Crystal & Space group & Case & Theory & Remark & Result \\
\hline
VTeI & P21/m & sheet, 1 layer & HSEsol & - & electron affinity 4.59 eV \\
Ga4Ir2RuSr & No. 166 & point defect Ca_{Sr}, sublattice concentration 1/4 & BEEF-vdW & doubtful: it includes the strain energy of another functional's geometry & substitutional energy 0.02 eV \\
As3Au6Cs2Rb4Sb & No. 6 & - & AM05 & - & volume per atom 31.8 Å^3/atom \\
IrSc2 & No. 227 & point defect Ru_{Ir}, sublattice concentration 1/8 & HSE06 & - & D(E) averaged from about 0.4 eV below to about 0.4 eV above E_F 0.658 states/eV per atom \\
HfTe6Ti2Zr & No. 6 & - & SOGGA & - & volume per atom 24.6 Å^3/atom \\
MnSeTe & P3m1 & sheet, 3 layers & SCAN+rVV10 & - & calculated E_g 0.00 eV \\
Rb4SSe4Te & No. 8 & - & r²SCAN & - & density 3.866 g cm⁻³; ⟨d_NN⟩ 2.811 Å; unit-cell parameter a 11.06 Å; lattice constant b 7.901 Å; cell length c 8.039 Å; conventional unit-cell parameter β 91.34 deg \\
Ca2MgCu2 & P-3m1 & neutral H interstitial, 30-atom cell, from the pure elements & r²SCAN & - & formation energy -0.60 eV \\
ordered In0.75Ga0.25Te & No. 166 & (11-20) face, 8.6 Å thick layer & r²SCAN & - & work function Φ 4.63 eV \\
Pt2Si3 & P63/mmc & Ga substituting for Si (6-fold site), 1 in 24 & AM05 & - & D(E) averaged from about 0.4 eV below to about 0.4 eV above E_F 0.292 states/eV per atom \\
RuRh4Pt4 & - & (100) film, about 8 Å thick (on the ordered crystal's own axes) & vdW-DF3-opt1 & - & D(E) averaged from about 0.2 eV below to about 0.2 eV above E_F 1.530 states/eV per atom \\
HgMnTe2 & No. 166 & (11-20) face, 5.7 Å thick layer & PBEsol+DMFT & - & largest long-lived d-shell local moment in the paramagnetic state 3.652 μ_B; maximum equal-time d-shell moment 3.789 μ_B \\